Simulation summary

TiGaRuIr in R-3m, 2:2 superlattice by r2SCAN meta-GGA => formation energy -0.80 eV per atom
Pd4AgAuSn2 in P4/nmm, 2:2 superlattice by DFT-LDA (remark: doubtful: it includes the strain energy of another functional's geometry) => formation energy -0.37 eV per atom
Ti6AgAu in Pm-3, 1:1 superlattice by HSE06 hybrid DFT (remark: doubtful: it includes the strain energy of another functional's geometry) => formation energy -0.13 eV per atom
TiNbC in P-3m1, 2 + 2 superlattice by r2SCAN meta-GGA => formation energy -0.68 eV per atom
Ti4GeB2P in P-6m2 by r2SCAN meta-GGA => formation energy -0.75 eV per atom
SnPbSb2O4ICl in Amm2, 1:1 superlattice by HSE06 hybrid DFT => formation energy -1.15 eV per atom
ordered KAl0.5In0.5Sb in Cm, 1:1 superlattice by TPSS (remark: doubtful: it includes the strain energy of another functional's geometry) => formation energy -0.32 eV per atom
InCrFCl2 in P4/mmm by r2SCAN meta-GGA => formation energy -1.60 eV per atom
Ni2Al in I4/mcm by DFT (PBEsol) => formation energy -0.20 eV per atom
VZnAlGa in I-4m2, 1:1 superlattice by PET-OMAD-S (machine-learned potential) => formation energy -0.16 eV per atom
V2CrAl in P42/mmc by DFT-LDA (remark: doubtful: it includes the strain energy of another functional's geometry) => formation energy -0.10 eV per atom
alpha′-Ag3In by MACE-MPA-0 (machine-learned potential) => formation energy -0.05 eV per atom
Zr2CuRh in Cmmm, 1 + 1 superlattice by DFT-LDA (remark: doubtful: it includes the strain energy of another functional's geometry) => formation energy -0.44 eV per atom
ScCo2Al2 in I4/mmm by PET-OMat-S (machine-learned potential) => formation energy -0.29 eV per atom
ordered GaSe0.5S0.5 in P63mc by PET-OMat-S+D3(BJ) (machine-learned potential) => formation energy -0.63 eV per atom
TaRuCoPt in Pmmm by RPA@r2SCAN => formation energy -0.43 eV per atom
OsRuAl4 in P21/c, 2:2 superlattice by DFT (PBEsol) => formation energy -0.51 eV per atom
Nb2CoIrSi2 in P-4m2, 1 + 1 superlattice by DFT-LDA => formation energy -0.71 eV per atom
LaZnGa2Ge in I4mm by DFT (PBEsol) => formation energy -0.49 eV per atom
antiperovskite Sc3InN in Pm-3m by r2SCAN meta-GGA => formation energy -1.29 eV per atom
Hf6GeBi2 in P-6 by GAM (remark: doubtful: it relaxed to a cell whose proportions differ from the given one's by over 8%) => formation energy -0.10 eV per atom
TlKCdO2 in I4mm by vdW-DF-cx (remark: doubtful: it includes the strain energy of another functional's geometry) => formation energy -0.92 eV per atom
MnSnNi6 in P4/mmm, 2:2 superlattice by r2SCAN+rVV10 => formation energy -0.17 eV per atom
LiPdAu in Imma, 1 + 1 superlattice by MS0 => formation energy -0.37 eV per atom